First-principles data

wurtzite Ga0.75Sc0.25N with Y on 8.33% of the cation sites, stress-free, one quasi-random Ga32Sc12Y4N48 cell by HSE06 hybrid DFT (remark: this method missed its lab check) -> computed band gap (counting any defect levels) 3.5 eV
polar orthorhombic (Pca21) HfO2 with Y on 6.25% of the cation sites and compensating vacancies on 1.56% of the O sites, (001) film at +1% biaxial strain, one quasi-random Hf30Y2O63 cell by r2SCAN+rVV10 (remark: not checked against measurements) -> computed band gap (counting any defect levels) 3.8 eV